Computed values

When a C atom (bonded to 3 H and C) of intact adsorbed EtSH on bare β-Si3N4 (0001) surface (surface coverage 0.67 nm⁻²) is calculated with HSE06 ΔSCF on r²SCAN+rVV10 geometries (remark: its lab check passed, but had no case like this; the surface is metastable, as it has a lower form; at best metastable, as a reacted form is lower), the C 1s core ionization energy (relative to the vacuum level of the surface with no adsorbate, calibrated using one experimental peak) is 290.95 eV.

When a C atom (in C8H19MoN2O; bonded to N and 3 C; one of 2 alike) of the adsorbed product of the step O-Mo(NtBu)2(NMe2)* + H2O → O-Mo(NtBu)2(OH)* + HNMe2 (earlier: Mo(NtBu)2(NMe2)2 binds at O-H and loses NMe2 as HNMe2) on α-cristobalite SiO2(101) with 4.9 single silanols per nm² (coverage 0.61 per nm²) is calculated with PBEsol ΔSCF on r²SCAN+rVV10 geometries (remark: its lab check passed, but had no case like this; the product may have lower forms), the C 1s core ionization energy (relative to the vacuum level of the surface with no adsorbate, calibrated using one experimental peak) is 291.49 eV.

We ran PBEsol ΔSCF on r²SCAN+rVV10 geometries on a C atom (in C3H9Si; bonded to 3 H and Si; one of 3 alike) of reacted SiMe3(NHSiMe3) (split into C3H9Si (on O) and C3H10NSi (on Zr)) on clean m-ZrO2(-111) (surface coverage 0.75 nm⁻²) (remark: its lab check passed, but had no case like this; other products may be lower) and found that its C 1s core ionization energy (relative to the vacuum level of the surface with no adsorbate, calibrated using one experimental peak) is 289.36 eV.

When a C atom (bonded to O and W, and to Ti of the surface) of intact adsorbed W(CO)6 on pristine TiN (100) facet (surface coverage 0.86 nm⁻²) is calculated with r²SCAN ΔSCF on r²SCAN+rVV10 geometries (remark: its lab check passed, but had no case like this), the C 1s core-electron binding energy (CEBE) from EF on a scale anchored to one measured line is 284.56 eV.

When a C atom (in CH3; bonded to 3 H, and to Al of the surface) of reacted SiMe3(NMe2) (split into C4H12NSi (on Al and N) and CH3 (on Al)) on bare AlN(10-10) (coverage 1.08 per nm²) is calculated with PBEsol ΔSCF on r²SCAN+rVV10 geometries (remark: its lab check passed, but had no case like this; other products may be lower), the C 1s core ionization energy (relative to the vacuum level of the surface with no adsorbate, calibrated using one experimental peak) is 288.13 eV.

When a C atom (in C6H15HfN2; bonded to H, N, C and Hf) of the adsorbed product of the step O-Hf(NEtMe)3* → O-Hf(NEtMe)(NMeCHMe)* + HNEtMe (earlier: Hf(NEtMe)4 binds at O-H and loses NEtMe as HNEtMe) on surface-hydroxylated m-HfO2(-111) (2.3 OH_t and 2.3 OH_br per nm²) (surface coverage 0.76 nm⁻²) is calculated with HSE06 ΔSCF on r²SCAN+rVV10 geometries (remark: its lab check passed, but had no case like this; the product may have lower forms), the C 1s core ionization energy (relative to the vacuum level of the surface with no adsorbate, calibrated using one experimental peak) is 288.76 eV.

When a C atom (bonded to H, 2 C and Ru; one of 10 alike) of intact adsorbed RuCp2 on clean a-InGaZnO4 slab (surface coverage 0.86 nm⁻²) is calculated with r²SCAN ΔSCF on r²SCAN+rVV10 geometries (remark: its lab check passed, but had no case like this; one small patch, and a learned potential made the glass; a bond of the surface opens), the C 1s core ionization energy (relative to the vacuum level of the surface with no adsorbate, calibrated using one experimental peak) is 291.29 eV.

We ran r²SCAN ΔSCF on r²SCAN+rVV10 geometries on a C atom (bonded to 2 H, C and S) of intact adsorbed BuSH on bare Ir(111) surface (surface coverage 0.98 nm⁻²) (remark: its lab check passed, but had no case like this) and found that its C 1s core-electron binding energy (CEBE) from EF on a scale anchored to one measured line is 284.81 eV.

When a C atom (in C8H20N2Si; bonded to 3 H and C; one of 4 alike) of reacted SiH2(NEt2)2 (split into C8H20N2Si (on Ru) and 2 × H (on Ru)) on bare Ru(0001) surface (surface coverage 0.63 nm⁻²) is calculated with PBEsol ΔSCF on r²SCAN+rVV10 geometries (remark: its lab check passed, but had no case like this; other products may be lower; a charge-transfer final state, so the main line may lie higher), the C 1s core-electron binding energy (CEBE) from EF on a scale anchored to one measured line is 284.88 eV.

We ran r²SCAN ΔSCF on r²SCAN+rVV10 geometries on a C atom (bonded to 3 H and N; C-N 1.48 Å; one of 4 alike) of gaseous tris(dimethylamido)aluminium dimer ([Al(NMe2)3]2) (one molecule in free space) (remark: its lab check passed, but lacked some of these elements) and found that its EB(C 1s) (E_vac = 0, calibrated to one experimental line) is 291.19 eV, its carbon 1s core-electron binding energy shift (ΔCEBE) from C bonded to 4 H in gaseous CH4 is 0.35 eV, its C 1s CLS in the initial-state approximation, relative to C bonded to 4 H in an isolated CH4 molecule is 1.40 eV and its final-state term of ΔBE(C 1s) vs. gas-phase CH4 (reference C bonded to 4 H) is -1.05 eV.

When a C atom (in C4H11NSi; bonded to 2 H, N and C; one of 2 alike) of reacted SiH3(NEt2) (split into C4H11NSi (on Al and Ru) and 2 × H (on Ru)) on bare RuAl(110) (coverage 1.00 per nm²) is calculated with r²SCAN ΔSCF on r²SCAN+rVV10 geometries (remark: its lab check passed, but had no case like this; other products may be lower), the C 1s core-electron binding energy (CEBE) from EF on a scale anchored to one measured line is 285.40 eV.

When a C atom (bonded to H and 2 C, and to Si of the surface; one of 2 alike) of intact adsorbed thiophene on pristine p(2×2)-reconstructed Si(100) with buckled dimers (surface coverage 0.85 nm⁻²) is calculated with PBEsol ΔSCF on r²SCAN+rVV10 geometries (remark: its lab check passed, but had no case like this), the C 1s core ionization energy (relative to the vacuum level of the surface with no adsorbate, calibrated using one experimental peak) is 289.31 eV.

We ran RPBE ΔSCF on r²SCAN+rVV10 geometries on a C atom (in C10H9Ru; bonded to H, 2 C and Ru; one of 9 alike) of reacted RuCp2 (split into C10H9Ru (on Co) and H (on Co)) on bare Co(0001) surface (surface coverage 1.19 nm⁻²) (remark: its lab check passed, but had no case like this; other products may be lower; the hole is probably overscreened in this small cell; a charge-transfer final state, so the main line may lie higher) and found that its C 1s core-electron binding energy (CEBE) from EF on a scale anchored to one measured line is 285.01 eV.

We ran r²SCAN ΔSCF on r²SCAN+rVV10 geometries on a C atom (in CO; bonded to O, and to 4 W of the surface) of reacted CO2 (split into CO (on W) and O (on W)) on bare W(110) surface (surface coverage 0.88 nm⁻²) (remark: its lab check passed, but had no case like this; other products may be lower) and found that its C 1s core-electron binding energy (CEBE) from EF on a scale anchored to one measured line is 284.70 eV.

We ran r²SCAN ΔSCF on r²SCAN+rVV10 geometries on a C atom (bonded to 3 H and N; C-N 1.45 Å; one of 2 alike) of intact adsorbed Ta(NMe2)5 on bare CoSi2(111), ending in a Si-Co-Si trilayer (coverage 0.91 per nm²) (remark: its lab check passed, but had no case like this; at best metastable, as a reacted form is lower; the hole is probably overscreened in this small cell; a charge-transfer final state, so the main line may lie higher) and found that its C 1s core-electron binding energy (CEBE) from EF on a scale anchored to one measured line is 286.89 eV.

We ran HSE06 ΔSCF on r²SCAN+rVV10 geometries on a C atom (bonded to 3 H and O; one of 3 alike) of gaseous trimethoxy(methyl)silane (SiMe(OMe)3) (one molecule in free space) and found that its EB(C 1s) (E_vac = 0, calibrated to one experimental line) is 292.22 eV and its carbon 1s core-electron binding energy shift (ΔCEBE) from C bonded to 4 H in gaseous CH4 is 1.38 eV.

When a C atom (bonded to 3 H and Si; C-Si 1.86 Å) of intact adsorbed SiMe3(OMe) on bare α-Al2O3(0001) (coverage 0.73 per nm²) is calculated with HSE06 ΔSCF on r²SCAN+rVV10 geometries (remark: its lab check passed, but had no case like this; at best metastable, as a reacted form is lower), the C 1s core ionization energy (relative to the vacuum level of the surface with no adsorbate, calibrated using one experimental peak) is 290.22 eV.

We ran HSE06 ΔSCF on r²SCAN+rVV10 geometries on a C atom (bonded to 2 H, C and Zn; one of 2 alike) of intact adsorbed ZnEt2 on pristine MgO (100) facet (surface coverage 0.71 nm⁻²) (remark: its lab check passed, but had no case like this) and found that its C 1s core ionization energy (relative to the vacuum level of the surface with no adsorbate, calibrated using one experimental peak) is 288.06 eV.

When a C atom (bonded to 3 C and Ru; one of 2 alike) of intact adsorbed tricarbonyl(2,3-dimethylbutadiene)ruthenium on Mo(110) surface with a 1/2 ML (2×1) oxygen overlayer in threefold sites (surface coverage 0.89 nm⁻²) is calculated with r²SCAN ΔSCF on r²SCAN+rVV10 geometries (remark: its lab check passed, but had no case like this; at best metastable, as a reacted form is lower), the C 1s core-electron binding energy (CEBE) from EF on a scale anchored to one measured line is 284.68 eV.

When a C atom (bonded to 3 H and N; one of 2 alike) of intact adsorbed HNMe2 on bare NiAl(110) (coverage 1.08 per nm²) is calculated with r²SCAN ΔSCF on r²SCAN+rVV10 geometries (remark: its lab check passed, but had no case like this; the hole is probably overscreened in this small cell), the C 1s core-electron binding energy (CEBE) from EF on a scale anchored to one measured line is 286.08 eV.

We ran r²SCAN ΔSCF on r²SCAN+rVV10 geometries on a C atom (bonded to 2 H, O and C) of intact adsorbed EtOH on bare Cu(100) surface (surface coverage 0.99 nm⁻²) and found that its C 1s core-electron binding energy (CEBE) from EF on a scale anchored to one measured line is 286.64 eV.

We ran PBEsol ΔSCF on r²SCAN+rVV10 geometries on a C atom (bonded to H and 2 C, and to Ni of the surface; one of 2 alike) of intact adsorbed aniline on clean NiSi(010) slab (Miller indices referred to the Pnma cell with b shortest) (surface coverage 0.89 nm⁻²) (remark: its lab check passed, but had no case like this; the thin slab distorts; the surface is metastable, as it has a lower form) and found that its C 1s core-electron binding energy (CEBE) from EF on a scale anchored to one measured line is 284.54 eV.